Calculated properties

crystal; case; functional; mean bond length from Mo to the ligand's phenolic O [Å]; mean bond length from Mo to the ligand's carboxyl O [Å]; mean bond length from Mo to oxo [Å]; mean bond length from Mo to hydroxide [Å]; mean bond length from Mo to water [Å]; number of hydrogen bonds donated to the outer waters
[MoO2(C7H5O3)(OH)(H2O)](aq); "octahedral, singlet, ligand bound by 1 carboxyl O and 1 phenolic O, protonated at carboxyl O; ligand, in any protonation state: salicylate"; B3LYP-D4/C-PCM with 12 explicit outer waters; 1.967; 2.256; 1.711; 1.917; 2.332; 4